Calculated properties

- Si_3≡Si• + O near the HfSiO₄/Si(001) interface, interface 2 (lower Si(001) face in contact with HfSiO₄), 0.6 Å into the Si: HSE06 (remark: one site in one model; the site was built around H, so may be tight; a lower structure may be missing; the passivant also bonds to other atoms; includes a wider rearrangement of the stack; not checked against measurements) binding energy E_b referenced to an isolated O atom, positive for a bound state, with the defect charge unchanged at -1 5.77 eV, binding energy referenced to a single O atom in vacuum (p-type limit with E_F at the Si VBM, positive for exothermic binding) 4.83 eV, oxygen binding energy referenced to the free atom for a Fermi level in the middle of the silicon band gap (positive when bound) 5.48 eV, oxygen binding energy referenced to the free atom for a Fermi level at the silicon conduction band edge (positive when bound) 5.77 eV
- a Si dangling bond (backed by three Si) with added O near the interface of nitrided SiO2 on Si(001), 1.4 Å into the Si from interface 1: r2SCAN (remark: one site in one model; the site was built around H, so may be tight; a lower structure may be missing; the passivant also bonds to other atoms; not checked against measurements) binding energy E_b referenced to an isolated O atom, positive for a bound state, with the defect charge unchanged at -1 6.20 eV, binding energy referenced to a single O atom in vacuum (p-type limit with E_F at the Si VBM, positive for exothermic binding) 5.63 eV, oxygen binding energy referenced to the free atom for a Fermi level in the middle of the silicon band gap (positive when bound) 6.01 eV, oxygen binding energy referenced to the free atom for a Fermi level at the silicon conduction band edge (positive when bound) 6.20 eV
- a Si dangling bond (backed by three C) with added O near the interface of nitrided SiO2 on the polar faces of 4H-SiC, 0.7 Å into the 4H-SiC from interface 1, the Si face, (0001), of 4H-SiC against nitrided SiO2: r2SCAN (remark: one site in one model; the site was built around H, so may be tight; a lower structure may be missing; the passivant also bonds to other atoms; not checked against measurements) binding energy E_b referenced to an isolated O atom, positive for a bound state, with the defect charge unchanged at -1 8.18 eV, O binding energy E_B w.r.t. the free atom in the p-type limit (E_F at the VBM of 4H-SiC, positive means bound) 4.68 eV, BE w.r.t. free O atom (positive = bound, midgap E_F in 4H-SiC) 7.04 eV, binding energy relative to an isolated O atom with the Fermi level at the conduction band minimum of 4H-SiC (positive = bound) 8.18 eV
- As dangling bond (backed by one As, one Ga and one In) with added O near the interface of Al₂O₃ on As-terminated In₀.₅Ga₀.₅As(001), 0.9 Å inside the In₀.₅Ga₀.₅As from interface 1, where its top As-terminated (001) surface meets Al₂O₃: r2SCAN (remark: one site in one model; the carrier is trapped on other atoms nearby; the site was built around H, so may be tight; a lower structure may be missing; the passivant also bonds to other atoms; not checked against measurements) binding energy E_b referenced to an isolated O atom, positive for a bound state, with the defect charge unchanged at 0 4.66 eV
- an As vacancy with added O near the interface of Al2O3 on Ga-terminated GaAs(001), 1.7 Å into the GaAs from interface 1, the upper cation-terminated (001) face of GaAs against Al2O3: HISS (remark: one site in one model; the defect moves or rebonds away from this site; includes a wider rearrangement of the stack; a lower state of another sort isn't counted; not checked against measurements) binding energy E_b referenced to an isolated O atom, positive for a bound state, with the defect charge unchanged at +1 5.91 eV, binding energy relative to an isolated O atom (positive if bound) with the Fermi level at the valence band maximum of GaAs 5.91 eV, O binding energy relative to the gas-phase atom (positive when bound, E_F midway between the VBM and CBM of GaAs) 5.91 eV